| formula | symmetry | theory | aggregate shear-wave velocity VS [km/s] | Debye temperature (elastic) [K] |
|---|---|---|---|---|
| BaSrGa4Te8 | C222 | r²SCAN | 1.688 | 170.6 |
| Fe3PdPt3Ni2 | No. 8 | SevenNet-0 (machine-learned potential) | 1.764 | 251.2 |
| V4Co5RhPt2 | No. 8 | MACE-MPA-0 (machine-learned potential) | 2.960 | 423.0 |
| ZnCd5S5Se | P2 | Stillinger-Weber (force field) | 2.770 | 315.5 |
| Zr6Ru2PtSi6 | No. 71 | PET-OMAD-S (machine-learned potential) | 3.456 | 449.3 |
| LiCdInTeSe2 | No. 1 | MACE-MPA-0 (machine-learned potential) | 1.690 | 180.9 |
| Ag6P2Te7S | No. 6 | PET-OMat-S (machine-learned potential) | 1.446 | 156.1 |
| RuRh2Co2Al5 | No. 10 | PET-OMat-S (machine-learned potential) | 3.894 | 550.5 |